Computed values

Within r²SCAN+U, triclinic BaLa3Ti4O12 (space group P1, #1) is found to have a m*_DOS (electrons) of 2.4 m_e, a conduction-band effective DOS at 300 K of 9.6e+19 per cm³, a gap to the next-higher conduction band in the same spin channel of 0.07 eV, an absolute energy difference between the majority- and minority-spin conduction band edges of 0.00 eV, a mh* of 4.7 m_e and a hole DOS effective mass of 3.9 m_e.